Computed values

[SevenNet-0 (machine-learned potential)] Sr2MgSn2O7 (P-421m): cell volume per atom = 17.2 A^3/atom
[PET-OMat-S (machine-learned potential)] Pb2FeTaO6 (P4/mmm) (remark: not the ground state): cell volume per atom = 13.2 A^3/atom
[GGA-PBE] B4N3P (Cm), -0.75% biaxial strain in the (001) plane: electron effective mass m* = 0.43 m_0
[GGA-PBE] YScAlN3 (I4mm): computed smallest direct gap = 0.508 eV
[DFT-LDA] ZrGe2SiS8 (Imm2, no. 44), pressurized to 4 GPa: electronic density of states near the Fermi level (within about 0.4 eV) = 0.289 states/eV per atom
[PET-MAD-S 1.6 (machine-learned potential)] Al2Ga3InN6 (P3m1, no. 156): shear modulus (VRH average) = 98.91 GPa, isotropic Young's modulus in the Voigt–Reuss–Hill (VRH) scheme = 251.3 GPa, C11 = 325.5 GPa, C12 = 120.2 GPa, C13 = 96.09 GPa, C33 = 364.5 GPa
[GGA-PBE] ordered Zr0.25Ti0.75O2 (C222, no. 21): computed energy gap = 2.30 eV
[GGA-PBE] CuSc2Al3O8 (P1): electron effective mass m* = 0.52 m_0